Calculations on Ti2Pd2Co2ZnAl (P-4m2) with MS0 (remark: doubtful: it includes the strain energy of another functional's geometry) yield an enthalpy of formation of -0.62 eV/atom.

With PBEsol, we obtain for Ag1 As1 Cu2 S1 Se3 (Cm, no. 8) an enthalpy of formation of -0.12 eV/atom.

With BEEF-vdW, we obtain for As3 B5 In1 P3 (Cm, no. 8) an enthalpy of formation of 0.03 eV/atom.

With r2SCAN+D3(BJ), we obtain for C4H6N2S2Ge (Pmmn, no. 59) an enthalpy of formation of -0.08 eV/atom.

With HSE06, we obtain for As4 Ca2 Hg1 Mg1 (I-4m2, no. 119) (remark: doubtful: it includes the strain energy of another functional's geometry) an enthalpy of formation of -0.70 eV/atom.

With HSE06, we obtain for Au3 P1 S1 Se3 (Cm, no. 8) (remark: doubtful: it relaxed to a cell whose proportions differ from the given one's by over 8%) an enthalpy of formation of -0.02 eV/atom.

With TPSS, we obtain for Ag2 Al1 B1 O4 (I-4, no. 82) (remark: doubtful: it includes the strain energy of another functional's geometry) an enthalpy of formation of -1.70 eV/atom.

With PET-OMat-S (machine-learned potential), we obtain for Ba4Sr3MgSn4 (Pm) an enthalpy of formation of -0.61 eV/atom.